formula; space group; case; method; remark; result
monoclinic Zn2BaCs2Se4; C2/m; -; mBEEF; -; energy of formation -1.3 eV per atom
Ti2Ta4N3; Cm; -; r2SCAN; -; volume 13 Å³ per atom
monoclinic PtCaAs2O8; C2/m; +2% (001) biaxial strain; optB86b-vdW; -; volume 13 Å³ per atom
hexagonal AlAuS2; P63/mmc; -; PBEsol; -; "lowest optical phonon at the zone centre (negative if imaginary) 31.88 cm⁻¹; mean electronic relative permittivity 8.069; long-wavelength refractive index (mean over directions) 2.841; birefringence (extraordinary less ordinary index) 0.361"
tetragonal PdPt3Y4; P4/mmm; -; HSE06; -; energy of formation -1.3 eV per atom
MoPtNi2; I-4m2; -; HSE06; doubtful: it includes the strain energy of another functional's geometry; energy of formation -0.1 eV per atom
monoclinic ZrS2Br2; C2/m; +2% (001) biaxial strain; r2SCAN+D3(BJ); -; "energy relative to the unstrained cell 5.519 meV/atom; mean in-plane stress, positive in tension 1.631 GPa"
rhombohedral Bi2Ga2CaO7; R32; -; SevenNet-l3i5 (machine-learned potential); -; volume 17 Å³ per atom